Formula; Symmetry; System; Functional; Remark; γ_surf [J/m^2]; experiment
HgGeNAs; P3m1; (11-20) surface, 7.7 Å film; PBE; -; 0.3; -
monoclinic hafnia; -; (010) surface, 10.3 Å film; PBEsol; -; 2.7; -
TiTa2Nb2N5; C2/m; (100) surface, 13.9 Å film; MACE-MPA-0 (machine-learned potential); -; 1.3; -
KZn2Ga2 intermetallic; P4/nmm; (100) surface, 6.7 Å film; PBE; -; 0.5; -
CuPt-ordered Ga2PAs; -; (11-20) surface, 7.8 Å film; LDA; -; 0.9; -
InGa2Al3Sb6; C2; (100) surface, 13.3 Å film; PBE; -; 0.5; -
platinum nickel silicide PtNiSi2; Pmn21; (100) surface, 5.2 Å film; r2SCAN; doubtful: it includes the strain energy of another functional's geometry; 1.7; -
rock salt indium monoselenide; -; (110) surface, 10.5 Å film; LDA; doubtful: it includes the strain energy of another functional's geometry; 0.5; -
scandium yttrium nitride Sc2YN3; P-3m1; (10-10) surface, 5.6 Å film; PBEsol; -; 3.1; -
Bi2Sb2Se3Te3; Cm; (010) surface, 8.4 Å film; PBE; -; 0.2; -
K2HgAs; P63/mmc; (10-10) surface, 9.0 Å film; PET-MAD-S 1.6 (machine-learned potential); -; 0.2; -
L12 Fe3Ga; -; (111) surface, 6.2 Å film; r2SCAN+rVV10; doubtful: it includes the strain energy of another functional's geometry; 2.3; -
RuNiAl2; P4/mmm; (110) surface, 6.4 Å film; PET-OMat-S (machine-learned potential); -; 1.9; -
CaSnO3 (calcium tin oxide); Pnma; (001) surface, 11.2 Å film; rigid-ion Morse (force field); -; 1.8; -
ZrTa2C3; P-3m1; (10-10) surface, 11.0 Å film; r2SCAN+SOC; doubtful: it includes the strain energy of another functional's geometry; 3.7; -
indium gallium nitride InGaN2; P3m1; (11-20) surface, 8.4 Å film; PBE+D4; doubtful: it includes the strain energy of another functional's geometry; 1.6; -
NaTiAsCl; R3m; (11-20) surface, 7.0 Å film; LDA; -; 0.4; -
sodium zinc hafnium oxide Na2ZnHfO4; C2/m; (010) surface, 4.7 Å film; PBEsol; -; 1.7; -
GeTe (germanium monotelluride); Pnma; (100) surface, 18.0 Å film; PBE+SOC; doubtful: it includes the strain energy of another functional's geometry; 0.1; -
tin hafnium oxide SnHfO4; Cmmm; (100) surface, 13.5 Å film; LAK; doubtful: it includes the strain energy of another functional's geometry; 1.2; -
BaAu2; P6/mmm; (11-20) surface, 4.8 Å film; PBEsol; -; 0.8; -
alpha-quartz silicon dioxide; -; (0001) surface, 9.1 Å film; PBEsol+D3; doubtful: it includes the strain energy of another functional's geometry; 2.5; SiO2 (quartz, P3121): mean surface energy 0.78 J/m² (powder)
barium nickel phosphide BaNi2P2; I4/mmm; (101) surface, 11.3 Å film; LDA; doubtful: it includes the strain energy of another functional's geometry; 1.0; -
orthorhombic CaZrO3; Pnma; (100) surface, 11.6 Å film; PBE; -; 1.1; -
IrNiGeSi; Pmm2; (110) surface, 4.5 Å film; PBEsol; -; 1.3; -
cesium cadmium arsenide CsCd4As3; R-3m; (11-20) surface, 11.2 Å film; PBEsol; -; 0.4; -
TiCoNiAl intermetallic; P4mm; (110) surface, 6.2 Å film; r2SCAN; doubtful: it includes the strain energy of another functional's geometry; 1.7; -
MgZnO2; P3m1; (11-20) surface, 4.9 Å film; LDA; doubtful: it includes the strain energy of another functional's geometry; 1.6; -
CuO; P42/mmc; (101) surface, 7.7 Å film; SevenNet-0 (machine-learned potential); -; 0.6; -
wurtzite zinc(II) oxide; P63mc; (10-10) surface, 5.6 Å film; PBEsol; -; 0.9; -
CoNi2Si6; Immm; (001) surface, 11.3 Å film; PBEsol; -; 1.6; -
BaGe5; Imma; (110) surface, 6.3 Å film; SevenNet-0 (machine-learned potential); -; 0.3; -